Computed values

Crystal & Space group & Case & Functional & Remark & Formation energy E$_f$ [eV] \\
\hline
HfTa$_4$Nb$_2$C$_7$ & #12 & V$_{\mathrm{C}}^{0}$ (next to 2 Nb and 4 Ta), 28-atom supercell, referenced to the pure elements & DFT-r2SCAN & - & 0.72 \\
ScCrS$_3$ & #148 & Sc$_{\mathrm{Cr}}^{0}$, 30-atom supercell, referenced to the pure elements & DFT-HSE06 & - & -2.68 \\
ordered SnPtS$_{0.5}$Se$_{3.5}$ & #1 & V$_{\mathrm{Pt}}^{0}$ (next to 6 Se), 36-atom supercell, referenced to the pure elements & PET-OMAD-S (machine-learned potential) & doubtful: it includes the strain energy of another functional's geometry & 3.13 \\
Hf3Cu4Si2 & P-62m & neutral Hf-on-Cu antisite (12-fold site), 27-atom cell, from the pure elements & DFT-PBEsol & - & 1.42 \\
Ir8Pt & I4/mmm & neutral Ir vacancy (next to 11 Ir and 1 Pt), 27-atom cell, Ir-rich & DFT-r2SCAN & - & 1.60 \\
MgZn$_2$O$_3$ & #6 & V$_{\mathrm{O}}^{0}$ (site 2 of 6), 24-atom supercell, referenced to the pure elements & DFT-PBEsol & - & 4.26 \\
SrMg$_7$Al$_5$ & #8 & Mg$_{\mathrm{Al}}^{0}$ (12-fold site), 26-atom supercell, referenced to the pure elements & PET-MAD-S 1.6 (machine-learned potential) & - & 0.03 \\
Rh$_2$Pt$_3$ & #139 & V$_{\mathrm{Pt}}^{0}$ (next to 4 Pt and 8 Rh), supercell size: 45 atoms, chemical potential limit: Rh-rich & r²SCAN+SOC & - & 1.29 \\
HfTi$_5$Ga$_6$ & #71 & Ti$_{\mathrm{Ga}}^{0}$ (next to 4 Ga, 1 Hf and 7 Ti), 36-atom supercell, referenced to the pure elements & DFT-PBEsol & - & 1.05 \\
Nb$_2$Mo$_3$ & #123 & V$_{\mathrm{Mo}}^{0}$ (site 2 of 4), supercell size: 40 atoms, chemical potential limit: Mo-rich & PET-MAD-S 1.6 (machine-learned potential) & - & 2.02 \\
RuPtNi$_2$Al$_2$ & #99 & Al$_{\mathrm{Ni}}^{0}$ (13-fold site), 24-atom supercell, referenced to the pure elements & AM05 & doubtful: it includes the strain energy of another functional's geometry & -0.39 \\
TaNb4Mo5 & P4/mmm & neutral Ta-on-Mo antisite (site 3 of 3), 40-atom cell, from the pure elements & DFT-PBEsol & - & 0.25 \\
Sc$_3$HfAl$_8$ & #156 & C$_{\mathrm{i}}^{0}$, 36-atom supercell, referenced to the pure elements & DFT-PBEsol & - & 1.51 \\
PbVAsO$_6$ & #149 & Li$_{\mathrm{i}}^{0}$, 27-atom supercell, referenced to the pure elements & r²SCAN+rVV10 & - & -2.71 \\
BaScCuTe$_3$ & #63 & H$_{\mathrm{i}}^{0}$, 36-atom supercell, referenced to the pure elements & DFT-r2SCAN & - & 1.53 \\
Ru$_6$Pt & #12 & V$_{\mathrm{Pt}}^{0}$, supercell size: 35 atoms, chemical potential limit: Ru-rich & DFT-r2SCAN & - & 3.02 \\